formula; symmetry; theory; lowest zone-center optical phonon frequency (negative if imaginary) [cm-1]
CuFe2Ni3; P4/mmm, #123; EAM (force field); 99.21
Ni5Pd7; C2/m, #12; MEAM (force field); 75.56
Ti6Al2C; Fm-3m; SevenNet-0 (machine-learned potential); 82.22
ClCuIn2Se3; Cm, #8; SevenNet-l3i5 (machine-learned potential); 39.58
Al4Ir5W; P4/mmm, #123; PET-OMat-S (machine-learned potential); 58.00
MoRuIrO6; P3m1; SevenNet-l3i5 (machine-learned potential); 121.8
GePtZr; P63mc, #186; SevenNet-0 (machine-learned potential); 61.05
ClCs2HO; P21/m, #11; PBEsol; 26.02
Al3CuTi2; P63/mmc, #194; PET-OMat-S (machine-learned potential); 105.8
Pd5Pt; C2/m, #12; EAM (force field); 86.41
Ba2IrO6; Fm-3m, #225; SevenNet-l3i5 (machine-learned potential); -62.97
Ag2Au3In; P-6m2, #187; PBEsol; 32.12